Computed values

crystal, case, theory, remark, result
methylated silica glass (SiCOH) with three Si atoms per methyl group (simulation cell Si₃₀C₁₀O₅₅H₃₀), "reaction Si-O + HBr → Si-Br + H-O of one molecule with one Si-O bond, at one 1.63 Å bond picked as typical, with the attacked Si bonded to 3 O and 1 C, and the leaving O to 2 Si at an angle of 144° to the bond, at the transition state", r²SCAN+rVV10, the glass is a bond-switching model; the attacked bond doesn't fully break; a higher saddle may lie on the way, imaginary wavenumber with the rest of the glass held still 64 cm-1; distance from the attacked Si to the leaving O 1.83 Å; distance from the attacked Si to the molecule's Br 2.74 Å; distance from the molecule's Br to the transferred H 2.59 Å; distance from the leaving O to the transferred H 0.99 Å
Al₃O₃N (amorphous), "reaction Al-N + H2 → Al-H + H-N of one molecule with one Al-N bond, at one 1.92 Å bond picked for a low transition state, with the attacked Al bonded to 1 O and 3 N, and the leaving N to 4 Al at angles of 101°, 106° and 133° to the bond, at the transition state", r²SCAN+rVV10, a learned potential made the glass; other bonds change too, imaginary wavenumber with the rest of the glass held still 522 cm-1; distance from the attacked Al to the leaving N 2.72 Å; distance from the attacked Al to the molecule's attacking H 1.77 Å; distance from the molecule's attacking H to the transferred H 0.87 Å; distance from the leaving N to the transferred H 1.55 Å
amorphous SiO2 with one OH group to six Si (modelled as Si36O75H6), "reaction Si-O + H2S → Si-SH + H-O of one molecule with one Si-O bond, at one 1.61 Å bond picked as typical, with the attacked Si bonded to 4 O, and the leaving O to 2 Si at an angle of 150° to the bond, at the transition state", r²SCAN+rVV10, the glass is a bond-switching model, imaginary wavenumber with the rest of the glass held still 58 cm-1; distance from the attacked Si to the leaving O 2.01 Å; distance from the attacked Si to the molecule's S 2.29 Å; distance from the molecule's S to the transferred H 2.32 Å; distance from the leaving O to the transferred H 0.99 Å
hydrogenated amorphous silicon carbide (SiC:H) with 42% H (modelled as Si40C44H60), "reaction Si-Si + H2S → Si-SH + H-Si of one molecule with one Si-Si bond, at one 2.39 Å bond picked as typical, with the attacked Si bonded to 1 H, 2 C and 1 Si, and the leaving Si to 2 C and 2 Si at angles of 95°, 115° and 130° to the bond, at the transition state", r²SCAN+rVV10, the glass is a bond-switching model; other bonds change too, imaginary wavenumber with the rest of the glass held still 745 cm-1; distance from the attacked Si to the leaving Si 2.65 Å; distance from the attacked Si to the molecule's S 2.91 Å; distance from the molecule's S to the transferred H 2.07 Å; distance from the leaving Si to the transferred H 1.86 Å
amorphous As2Se3, "reaction Se-Se + H2 → Se-H + H-Se of one molecule with one Se-Se bond, at one 2.37 Å bond picked for a low product, with the attacked Se bonded to 1 Se and 1 As, and the leaving Se to 1 Se and 1 As at an angle of 97° to the bond, at the transition state", r²SCAN+rVV10, a learned potential made the glass; other bonds change too, imaginary wavenumber with the rest of the glass held still 313 cm-1; distance from the attacked Se to the leaving Se 3.67 Å; distance from the attacked Se to the molecule's attacking H 1.97 Å; distance from the molecule's attacking H to the transferred H 0.84 Å; distance from the leaving Se to the transferred H 1.97 Å
HfO₂ (amorphous), "reaction Hf-O + H2S → Hf-SH + H-O of one molecule with one Hf-O bond, at one 2.08 Å bond picked for a low transition state and for a low product, with the attacked Hf bonded to 6 O, and the leaving O to 3 Hf at angles of 106° and 147° to the bond, at the transition state", r²SCAN+rVV10, a learned potential made the glass; other bonds change too; the highest of 2 saddles; the attacked bond doesn't fully break; a higher saddle may lie on the way, imaginary wavenumber with the rest of the glass held still 442 cm-1; distance from the attacked Hf to the leaving O 2.12 Å; distance from the attacked Hf to the molecule's S 2.66 Å; distance from the molecule's S to the transferred H 2.65 Å; distance from the leaving O to the transferred H 0.97 Å
"SiOCN (amorphous, 11 at% H, model formula Si₄₀O₄₀N₁₈C₁₀H₁₄)", "reaction Si-O + H2S → Si-SH + H-O of one molecule with one Si-O bond, at one 1.62 Å bond picked as typical, with the attacked Si bonded to 3 O and 1 N, and the leaving O to 2 Si at an angle of 120° to the bond, at the transition state", r²SCAN+rVV10, the glass is a bond-switching model; the attacked bond doesn't fully break, imaginary wavenumber with the rest of the glass held still 66 cm-1; distance from the attacked Si to the leaving O 1.76 Å; distance from the attacked Si to the molecule's S 2.62 Å; distance from the molecule's S to the transferred H 2.16 Å; distance from the leaving O to the transferred H 1.02 Å